Calculations on Mo5Sn (Cmmm, no. 65) with r2SCAN yield a dimensionless electron–phonon coupling λ_el-ph of 0.756 and an average distance an electron travels between collisions at 300 K of 2.675 nm.

Calculations on RbNaZnF6 (P312, no. 149) with PBEsol yield a shear modulus (VRH average) of 7.75 GPa, a Young's modulus E in the Hill approximation of 20.72 GPa, a C11 of 36.01 GPa, a C12 of 22.54 GPa, a C13 of 14.71 GPa and a C33 of 23.35 GPa.

With PET-OMAD-S (machine-learned potential), we obtain for Mg4GeSe5 (I4/m, no. 87) a bulk modulus B_0 of 62 GPa.

With r2SCAN+rVV10, we obtain for CsAuMgTe2 (Cmme, no. 67) a conduction-band effective mass of 0.37 mₑ.

Calculations on CaIn2TiO6 (R3) (at 9 GPa) with HSE06 yield a calculated E_g^dir of 4.678 eV.

Calculations on TiPt2Cu (I4/mmm, no. 139) with EAM (force field) yield a shear modulus (VRH average) of 58.82 GPa, a Young's modulus E in the Hill approximation of 161.2 GPa, a C11 of 245.0 GPa, a C12 of 184.5 GPa, a C13 of 186.4 GPa and a C33 of 264.7 GPa.

With r2SCAN+D3(BJ), we obtain for LiZnH3 (R-3c, no. 167) a calculated band gap E_g of 2.75 eV.

With PBEsol, we obtain for WMoSi2C4 (P3m1) (remark: without LO-TO splitting) a maximum zone-center phonon frequency (no LO-TO splitting) of 817 1/cm.

Calculations on L21 ZrAu2In with AM05 yield an average DOS within approximately ±0.2 eV of the Fermi level of 0.344 states/eV per atom.

Calculations on BaZnGa2Al (I-4m2) with HSE03+SOC yield an average DOS within approximately ±0.2 eV of the Fermi level of 0.290 states/eV per atom, a shear modulus (VRH average) of 41.16 GPa, a Young's modulus E in the Hill approximation of 97.84 GPa, a C11 of 101.9 GPa, a C12 of 19.46 GPa and a C13 of 34.94 GPa.

Calculations on TiNbAl (Imm2, no. 44) with HISS yield a calculated band gap E_g of 0.00 eV.

With PBEsol, we obtain for CsRbK2CuAs2 (R3m, no. 160) a lowest zone-centre optic mode frequency (negative when imaginary) of 34.06 1/cm.

Calculations on TaAgAl (I4mm, no. 107) (on the lattice of TaPtAl) with HSE06 yield a calculated band gap E_g of 0.00 eV.

Calculations on A15 vanadium-gallium with HSE06 yield an average DOS within approximately ±0.2 eV of the Fermi level of 1.192 states/eV per atom.

Calculations on NaGa4 (I4/mmm) with MS-B86bl yield an average DOS within approximately ±0.2 eV of the Fermi level of 0.225 states/eV per atom.

Calculations on In2AlNAs2 (P3m1, no. 156) with r2SCAN yield an average volume per atom of 21.8 Å³/atom.

Calculations on Cs2CdCl3I (I4mm, no. 107) with r2SCAN yield a conduction-band effective mass of 0.50 mₑ.

Calculations on CaO2 (C2/c) with AFQMC yield a crystal binding energy relative to isolated atoms of 4.591 eV per atom.

In the lab, Ta2O5 (phase not stated) shows a thermal conductivity of 0.12 W/(m K) (cross-plane, 0.5-2.0 um sputtered film on silicon). With r2SCAN, we obtain for tantalum(V) oxide (Pmmn, no. 59) (-3% biaxial strain in the (001) plane) (remark: doubtful) an orientation-averaged phonon thermal conductivity at 300 K of 5.635 W/m-K and an average lattice thermal conductivity of the isotopically pure crystal at 300 K of 5.640 W/m-K.

With PET-OMat-S (machine-learned potential), we obtain for Sc5Co4Fe (P4/mmm, no. 123) a shear modulus (VRH average) of 51.11 GPa, a Young's modulus E in the Hill approximation of 133.4 GPa, a C11 of 192.5 GPa, a C12 of 77.45 GPa, a C13 of 73.27 GPa and a C33 of 194.6 GPa.

Calculations on Pb2CdI6 (P-31m, no. 162) (at 6 GPa) with HISS+SOC yield a calculated E_g^dir of 2.204 eV.

With optB88-vdW, we obtain for Ta3Nb5Mo4 (I4/mmm, no. 139) an average DOS within approximately ±0.4 eV of the Fermi level of 0.983 states/eV per atom.

Calculations on CaYAgTe3 (Cmcm, no. 63) with PBEsol yield an average volume per atom of 28.2 Å³/atom.

Calculations on GeAl2O4 (Ama2) with r2SCAN yield a conduction-band effective mass of 0.97 mₑ.